DFT results

At the r2SCAN level, the (100) surface of antiperovskite Nd3InN (space group Pm-3m) (remark: on the Nd2N side of (100), N next to Nd, H to N) shows a r2SCAN dissociative adsorption energy of NH3 (adjacent fragments) of -1.10 eV.
At the r2SCAN level, the La4Sb2O (001) surface (space group No. 139) (remark: on (001), next to La) shows a r2SCAN dissociative adsorption energy of NH3 (adjacent fragments) of -1.01 eV.
At the r2SCAN level, the Eu3Ge5 (10-10) surface (space group No. 189) (remark: on the EuGe side of (10−10), N next to Eu, H to Ge) shows a r2SCAN dissociative adsorption energy of NH3 (adjacent fragments) of -0.78 eV.
At the r2SCAN level, the Ca2Ga2O5 (010) surface (space group No. 46) (remark: on (010), N next to Ga, H to O) shows a r2SCAN dissociative adsorption energy of NH3 (adjacent fragments) of -1.39 eV.
At the r2SCAN level, the Ta3Al (211) surface (space group No. 223) (remark: on (211), N next to Al and Ta, H to Ta) shows a r2SCAN dissociative adsorption energy of NH3 (adjacent fragments) of -2.58 eV.
According to r2SCAN, the ThCr2Si2-type SrCo2P2 (001) surface (remark: on (001), N next to Sr, H to P) has a r2SCAN dissociative adsorption energy of NH3 (adjacent fragments) of 0.16 eV.
At the r2SCAN level, the (10-14) surface of HfNbC2 (space group R-3m) (remark: on (10−14), N next to Hf, H to C) shows a r2SCAN dissociative adsorption energy of NH3 (adjacent fragments) of -0.38 eV.
At the r2SCAN level, the Mg2In5 (201) surface (space group No. 15) (remark: on (201), N next to In and Mg, H to Mg) shows a r2SCAN dissociative adsorption energy of NH3 (adjacent fragments) of -0.18 eV.